ZrPt6Al in P4/mmm; HSE06; mean density of states in a window of roughly ±0.4 eV centred on EF: 0.332 states/eV per atom
monoclinic Pd2 Se3 Sn1 Te3 in Cm, monoclinic; PBEsol+DMFT; largest persistent d-electron local moment in the paramagnet: 0.034 Bohr magnetons; largest instantaneous d-electron local moment: 0.867 Bohr magnetons
W3MoS5Te3 in Pm, Cl substituting for S (site 4 of 5), 1 in 10; r2SCAN+D3(BJ)-ATM (remark: doubtful); total spin moment per cell: 0.385 Bohr magnetons; max. atomic spin moment ms: 0.124 Bohr magnetons
orthorhombic magnesium tetraboride(001) surface in Pnma, orthorhombic, thickness t = 3.7 Å; SCAN+rVV10; theoretical energy band gap: 0.00 eV
monoclinic Ga1 La2 Pt1(010) surface in P21/m, monoclinic, thickness t = 10.8 Å; r2SCAN+SOC (remark: doubtful: it includes the strain energy of another functional's geometry); γ_surf: 0.95 J/m²
trigonal Hg5 Te6 Zn1 in P31m, trigonal; Stillinger-Weber (force field); atomic volume: 32.7 Å³/atom
Hf5TiC6 in P4/mmm, neutral Hf vacancy (site 3 of 3), 48-atom cell, from the pure elements; r2SCAN-L (remark: doubtful: it includes the strain energy of another functional's geometry); defect formation enthalpy ΔHf: 9.11 eV
orthorhombic Ba2 Pd1 Sr1 in Immm, orthorhombic; rMGGAC; mean density of states in a window of roughly ±0.4 eV centred on EF: 0.770 states/eV per atom
monoclinic Al2 Ga3 N2 P1 Sb2 in Cm, monoclinic; r2SCAN; formation enthalpy: -0.28 eV per atom
orthorhombic Al1 As7 In7 P1 in Pmm2, orthorhombic, V_As⁰ (site 2 of 7), supercell size: 32 atoms; r2SCAN (remark: doubtful); total spin moment per cell: 0.406 Bohr magnetons; max. atomic spin moment ms: 0.046 Bohr magnetons
trigonal C2 Ti3 Zr1 in P-3m1, trigonal, N_C (next to 6 Ti), site fraction 1/12; HSE06; mean density of states in a window of roughly ±0.4 eV centred on EF: 0.533 states/eV per atom
Cs4IrSO3 in Cm; r2SCAN; bulk modulus B: 22 GPa